Simulation summary

| formula | symmetry | case | method | result |
|---|---|---|---|---|
| InAlO3 | P63/mmc | temperature: 300, grain: 20 | Boltzmann equation in PBEsol | PBEsol-BTE ⟨κ_lat⟩ at 300 K 27.25 W/m-K; lattice thermal conductivity along the least conductive direction at 300 K (BTE, PBEsol) 24.93 W/m-K; ratio of highest to lowest directional lattice thermal conductivity at 300 K from the Boltzmann transport equation with PBEsol 1.14; average fractional linewidth Γ/ω at T = 300 K from the phonon BTE with PBEsol force constants 1.10 %; relative contribution of phonon coherences to the lattice thermal conductivity at 300 K (BTE, PBEsol) 1.08 %; orientation-averaged lattice thermal conductivity κ_lat including grain-boundary scattering (d = 20 nm, T = 300 K, PBEsol-BTE) 8.35 W/m-K |
| LuInO3 | P63cm | - | r2SCAN+rVV10 | calculated E_g^dir 2.33 eV |
| Na2SiS3 | Cmc21 | - | strained cells' levels (r2SCAN, without spin-orbit coupling) | conduction-band deformation potential 0.8 eV |
| MgAl2GeN4 | I-42m | - | AMSET without the carriers' screening of phonons (r2SCAN's bands fitted to HSE06's, with spin-orbit coupling) | μ_p at 300 K from AMSET 34 cm² V⁻¹ s⁻¹; peak thermoelectric power factor (PF) for holes calculated with AMSET at 300 K 24.7 μW/(cm K²); Seebeck coefficient calculated with AMSET at 300 K and a hole concentration of 10¹⁹ cm⁻³ 505 uV/K; figure of merit zT at 300 K and optimal hole doping, using an assumed value of κ_l 0.56; hole drift mobility along the second-best axis at T = 300 K from AMSET 34 cm² V⁻¹ s⁻¹; intrinsic hole–polar-phonon scattering rate at 300 K 12.8 per ps |
| Ta6W5Ir | Immm | - | the Boltzmann equation for a metal (r2SCAN, scaled by Ziman's formula, with PBEsol's spin-orbit correction) | electrical resistivity due to phonon scattering at 77 K in the Ziman approximation, using r2SCAN with any correction for spin-orbit interaction 1.42 uOhm cm |
| Mg3Nb2O8 | C2/c | - | r2SCAN+U | cell volume per atom 11.1 Å³/atom |
| Sc6S5 | C2/m | - | DFT-r2SCAN | formation enthalpy -1.93 eV/atom |
| La3In2Ga3O12 | Ia-3d | - | Boltzmann equation in r2SCAN | wave-like tunneling fraction of the lattice thermal conductivity at 300 K from the Boltzmann transport equation with r2SCAN 13.17 %; max/min LTC anisotropy at 300 K (DFT-r2SCAN + BTE) 1.00; lowest directional κ_L at 300 K (r2SCAN, phonon BTE) 7.59 W/m-K; mean fractional phonon linewidth at T = 300 K from r²SCAN Boltzmann transport calculations 1.54 %; r2SCAN direction-averaged lattice thermal conductivity κ_L at 300 K 7.59 W/m-K |
| TiSe3 | P21/m | - | vdW-DF-cx | net magnetic moment μ 0.00 μ_B/atom |
| TlPr4Te3 | I4/mmm | - | r2SCAN+rVV10 | hyperbolic bandwidth 0.00 eV; chroma C* 9; CIELAB lightness 68; a* -1; color coordinate b* 9; lowest of the three principal plasma energies 2.81 eV |
| (101)-oriented LaAsTe surface | Pnma | - | r2SCAN+D4 | specific surface energy 0.78 J/m² |
| CoAl6 | Cmcm | (201) surface, no spin | DFT-r2SCAN | specific surface energy 1.08 J/m² |
| anti-CdI2-type Ti2O | P-3m1 | - | anisotropic Eliashberg theory in r2SCAN | r2SCAN superconducting critical temperature from the anisotropic Eliashberg equations with any spin–orbit coupling (SOC) correction applied 0.0 K |
| Nd3Mg4In4 | Immm | - | r2SCAN+rVV10 | cell volume per atom 25.9 Å³/atom |
| Ca3SbBO3 | P63/mmc | - | DFT-HSE06 | calculated band gap 2.91 eV |
| La3SCl3 | Pm-3m | - | DFT-r2SCAN | transparency bandwidth above the lowest plasmon energy 1.71 eV; hyperbolic bandwidth 0.00 eV; chroma C* 11; CIELAB lightness 68; a* 7; color coordinate b* -8.5 |